Computed values

Task: estimate the r2SCAN result for Sr2Ir(OH)8 (P21/c).
Answer: rms displacement at 298 K (Sr, a) 0.093 Å, rms displacement at 298 K (Sr, b) 0.096 Å, rms displacement at 298 K (Sr, c) 0.089 Å, rms displacement at 298 K (Ir, a) 0.075 Å, rms displacement at 298 K (Ir, b) 0.075 Å and rms displacement at 298 K (Ir, c) 0.075 Å

Task: estimate the r2SCAN result for B₂CRh₂Y (I4/mmm).
Answer: rms displacement at 298 K (C, c) 0.069 Å and rms displacement at 298 K (C, perpendicular to c) 0.084 Å

Task: estimate the r2SCAN result for Nd2MoO6 (I41/acd).
Answer: rms displacement at 298 K (Nd, c) 0.069 Å, rms displacement at 298 K (Nd, perpendicular to c) 0.067 Å, rms displacement at 298 K (Mo, c) 0.058 Å, rms displacement at 298 K (Mo, perpendicular to c) 0.096 Å, rms displacement at 298 K (O, c) 0.094 Å and rms displacement at 298 K (O, perpendicular to c) 0.097 Å

Task: estimate the r2SCAN result for Gd₂O₄Zn (C2/m).
Answer: rms displacement at 298 K (Gd, a) 0.074 Å, rms displacement at 298 K (Gd, b) 0.066 Å, rms displacement at 298 K (Gd, c) 0.072 Å, rms displacement at 298 K (Zn, a) 0.083 Å, rms displacement at 298 K (Zn, b) 0.171 Å and rms displacement at 298 K (Zn, c) 0.083 Å

Task: estimate the r2SCAN result for L10 AlMn.
Answer: rms displacement at 298 K (Mn, c) 0.071 Å, rms displacement at 298 K (Mn, perpendicular to c) 0.067 Å, rms displacement at 298 K (Al, c) 0.074 Å and rms displacement at 298 K (Al, perpendicular to c) 0.069 Å

Task: estimate the r2SCAN result for Cu₂Mg₇O₉ (P1̄).
Answer: rms displacement at 298 K (Cu, a) 0.070 Å, rms displacement at 298 K (Cu, b) 0.064 Å, rms displacement at 298 K (Cu, c) 0.061 Å, rms displacement at 298 K (Mg, a) 0.068 Å, rms displacement at 298 K (Mg, b) 0.067 Å and rms displacement at 298 K (Mg, c) 0.064 Å

Task: estimate the r²SCAN+rVV10 result for Cs2Cu2TiSe4 (P42/mcm).
Answer: rms displacement at 298 K (Cs, c) 0.132 Å, rms displacement at 298 K (Cs, perpendicular to c) 0.129 Å, rms displacement at 298 K (Cu, c) 0.135 Å, rms displacement at 298 K (Cu, perpendicular to c) 0.117 Å, rms displacement at 298 K (Ti, c) 0.097 Å and rms displacement at 298 K (Ti, perpendicular to c) 0.086 Å

Q: What does r2SCAN give for LiInGeO4 (Pnma)?
A: The rms displacement at 298 K (Ge, a) is 0.067 Å, the rms displacement at 298 K (Ge, b) is 0.072 Å, the rms displacement at 298 K (Ge, c) is 0.063 Å, the rms displacement at 298 K (O, a) is 0.086 Å, the rms displacement at 298 K (O, b) is 0.091 Å and the rms displacement at 298 K (O, c) is 0.079 Å.

Q: What does r2SCAN give for melilite-type Be₂Dy₂GeO₇?
A: The rms displacement at 298 K (Dy, c) is 0.065 Å, the rms displacement at 298 K (Dy, perpendicular to c) is 0.063 Å, the rms displacement at 298 K (Be, c) is 0.067 Å, the rms displacement at 298 K (Be, perpendicular to c) is 0.071 Å, the rms displacement at 298 K (Ge, c) is 0.058 Å and the rms displacement at 298 K (Ge, perpendicular to c) is 0.056 Å.

Q: What does r²SCAN+rVV10 give for BaBiCuSe3 (P21/m)?
A: The rms displacement at 298 K (Ba, a) is 0.113 Å, the rms displacement at 298 K (Ba, b) is 0.094 Å, the rms displacement at 298 K (Ba, c) is 0.112 Å, the rms displacement at 298 K (Bi, a) is 0.111 Å, the rms displacement at 298 K (Bi, b) is 0.101 Å and the rms displacement at 298 K (Bi, c) is 0.116 Å.

Task: estimate the r²SCAN+U result for BiCoO₆Te (P3̄1c).
Answer: rms displacement at 298 K (O, c) 0.086 Å and rms displacement at 298 K (O, perpendicular to c) 0.078 Å

Q: What does r2SCAN give for CrCuS₄Zr (Cm)?
A: The rms displacement at 298 K (Cu, a) is 0.084 Å, the rms displacement at 298 K (Cu, b) is 0.144 Å, the rms displacement at 298 K (Cu, c) is 0.135 Å, the rms displacement at 298 K (Cr, a) is 0.080 Å, the rms displacement at 298 K (Cr, b) is 0.081 Å and the rms displacement at 298 K (Cr, c) is 0.084 Å.

Q: What does r2SCAN give for F₁₁PrZr₂ (Ibam)?
A: The rms displacement at 298 K (F, a) is 0.118 Å, the rms displacement at 298 K (F, b) is 0.131 Å and the rms displacement at 298 K (F, c) is 0.157 Å.

Q: What does r²SCAN+rVV10 give for Ba₃S₅V (Pnma)?
A: The rms displacement at 298 K (S, a) is 0.116 Å, the rms displacement at 298 K (S, b) is 0.115 Å and the rms displacement at 298 K (S, c) is 0.117 Å.

Q: What does r2SCAN give for Ca₃Cu₂O₅ (Immm)?
A: The rms displacement at 298 K (O, a) is 0.100 Å, the rms displacement at 298 K (O, b) is 0.076 Å and the rms displacement at 298 K (O, c) is 0.074 Å.

Task: estimate the r²SCAN+rVV10 result for MnP₂Rb₂S₆ (P2₁/c).
Answer: rms displacement at 298 K (Rb, a) 0.190 Å, rms displacement at 298 K (Rb, b) 0.174 Å, rms displacement at 298 K (Rb, c) 0.161 Å, rms displacement at 298 K (Mn, a) 0.107 Å, rms displacement at 298 K (Mn, b) 0.162 Å and rms displacement at 298 K (Mn, c) 0.138 Å

Task: estimate the r2SCAN result for Rb₂Zn(H₂P₂O₇)₂·2H₂O (P1̄).
Answer: rms displacement at 298 K (Rb, a) 0.163 Å, rms displacement at 298 K (Rb, b) 0.164 Å, rms displacement at 298 K (Rb, c) 0.149 Å, rms displacement at 298 K (Zn, a) 0.115 Å, rms displacement at 298 K (Zn, b) 0.116 Å and rms displacement at 298 K (Zn, c) 0.110 Å

Task: estimate the r²SCAN+rVV10 result for Br₄NbOTl (C2).
Answer: rms displacement at 298 K (O, a) 0.147 Å, rms displacement at 298 K (O, b) 0.083 Å, rms displacement at 298 K (O, c) 0.141 Å, rms displacement at 298 K (Br, a) 0.136 Å, rms displacement at 298 K (Br, b) 0.145 Å and rms displacement at 298 K (Br, c) 0.134 Å

Task: estimate the r²SCAN+rVV10 result for BaZnTiSe4 (P4/nbm).
Answer: rms displacement at 298 K (Ba, c) 0.165 Å, rms displacement at 298 K (Ba, perpendicular to c) 0.108 Å, rms displacement at 298 K (Zn, c) 0.091 Å, rms displacement at 298 K (Zn, perpendicular to c) 0.137 Å, rms displacement at 298 K (Ti, c) 0.088 Å and rms displacement at 298 K (Ti, perpendicular to c) 0.108 Å

Q: What does r²SCAN+rVV10 give for Ag₂AlMnTe₄ (I4̄)?
A: The rms displacement at 298 K (Te, c) is 0.148 Å and the rms displacement at 298 K (Te, perpendicular to c) is 0.145 Å.

Task: estimate the r2SCAN result for HfN₂Ti (I4₁/amd).
Answer: rms displacement at 298 K (Hf, c) 0.050 Å, rms displacement at 298 K (Hf, perpendicular to c) 0.049 Å, rms displacement at 298 K (Ti, c) 0.065 Å, rms displacement at 298 K (Ti, perpendicular to c) 0.069 Å, rms displacement at 298 K (N, c) 0.059 Å and rms displacement at 298 K (N, perpendicular to c) 0.060 Å

Q: What does r2SCAN give for γ-HZr?
A: The rms displacement at 298 K (Zr, c) is 0.079 Å, the rms displacement at 298 K (Zr, perpendicular to c) is 0.082 Å, the rms displacement at 298 K (H, c) is 0.131 Å and the rms displacement at 298 K (H, perpendicular to c) is 0.135 Å.

Q: What does r2SCAN give for BBa₂FN₂ (Pnma)?
A: The rms displacement at 298 K (Ba, a) is 0.103 Å, the rms displacement at 298 K (Ba, b) is 0.103 Å, the rms displacement at 298 K (Ba, c) is 0.113 Å, the rms displacement at 298 K (B, a) is 0.103 Å, the rms displacement at 298 K (B, b) is 0.100 Å and the rms displacement at 298 K (B, c) is 0.103 Å.

Task: estimate the r²SCAN+U result for Fe3Al2Si3O12 (Cc).
Answer: rms displacement at 298 K (Fe, a) 0.086 Å, rms displacement at 298 K (Fe, b) 0.086 Å, rms displacement at 298 K (Fe, c) 0.086 Å, rms displacement at 298 K (Al, a) 0.059 Å, rms displacement at 298 K (Al, b) 0.059 Å and rms displacement at 298 K (Al, c) 0.059 Å

Q: What does r2SCAN give for Li₅O₅Ta (C2/c)?
A: The rms displacement at 298 K (Li, a) is 0.106 Å, the rms displacement at 298 K (Li, b) is 0.118 Å, the rms displacement at 298 K (Li, c) is 0.106 Å, the rms displacement at 298 K (Ta, a) is 0.064 Å, the rms displacement at 298 K (Ta, b) is 0.065 Å and the rms displacement at 298 K (Ta, c) is 0.064 Å.

Q: What does r2SCAN give for GePtSe (Pca2₁)?
A: The rms displacement at 298 K (Pt, a) is 0.058 Å, the rms displacement at 298 K (Pt, b) is 0.058 Å, the rms displacement at 298 K (Pt, c) is 0.058 Å, the rms displacement at 298 K (Ge, a) is 0.065 Å, the rms displacement at 298 K (Ge, b) is 0.066 Å and the rms displacement at 298 K (Ge, c) is 0.066 Å.

Q: What does r2SCAN give for Ba3TiSn2O9 (P-3m1)?
A: The rms displacement at 298 K (Ba, c) is 0.072 Å, the rms displacement at 298 K (Ba, perpendicular to c) is 0.072 Å, the rms displacement at 298 K (Ti, c) is 0.062 Å, the rms displacement at 298 K (Ti, perpendicular to c) is 0.061 Å, the rms displacement at 298 K (Sn, c) is 0.049 Å and the rms displacement at 298 K (Sn, perpendicular to c) is 0.050 Å.

Task: estimate the r²SCAN+rVV10 result for Ba₅S₄Te (C2/m).
Answer: rms displacement at 298 K (S, a) 0.107 Å, rms displacement at 298 K (S, b) 0.106 Å and rms displacement at 298 K (S, c) 0.108 Å

Task: estimate the r²SCAN+rVV10 result for CaS₄Sr₃ (Cmmm).
Answer: rms displacement at 298 K (S, a) 0.090 Å, rms displacement at 298 K (S, b) 0.091 Å and rms displacement at 298 K (S, c) 0.090 Å

Task: estimate the r2SCAN result for RbIn3Cr2O8(OH)6 (R-3m).
Answer: rms displacement at 298 K (Rb, c) 0.098 Å, rms displacement at 298 K (Rb, perpendicular to c) 0.143 Å, rms displacement at 298 K (In, c) 0.105 Å, rms displacement at 298 K (In, perpendicular to c) 0.085 Å, rms displacement at 298 K (Cr, c) 0.084 Å and rms displacement at 298 K (Cr, perpendicular to c) 0.102 Å

Q: What does r²SCAN+U give for Fe₃H₂O₁₀P₂ (P2₁/c)?
A: The rms displacement at 298 K (P, a) is 0.062 Å, the rms displacement at 298 K (P, b) is 0.066 Å, the rms displacement at 298 K (P, c) is 0.071 Å, the rms displacement at 298 K (O, a) is 0.087 Å, the rms displacement at 298 K (O, b) is 0.095 Å and the rms displacement at 298 K (O, c) is 0.099 Å.

Task: estimate the r2SCAN result for BaO₃Ti (C2/c).
Answer: rms displacement at 298 K (O, a) 0.112 Å, rms displacement at 298 K (O, b) 0.119 Å and rms displacement at 298 K (O, c) 0.092 Å